At the PET-MAD-S 1.6 (machine-learned potential) level, CsNO3 (space group Pmmn, orthorhombic) (biaxial ε∥ = +2%, (100) plane) shows a strain-induced change in total energy of 2.071 meV atom⁻¹ and an average in-plane normal stress (+ tensile, − compressive) of 0.895 GPa.
At the PET-OMat-S (machine-learned potential) level, C4SiTaV2 (space group P3m1, trigonal) (biaxial ε∥ = +1%, (10-10) plane) shows a strain-induced change in total energy of 2.360 meV atom⁻¹ and an average in-plane normal stress (+ tensile, − compressive) of 3.152 GPa.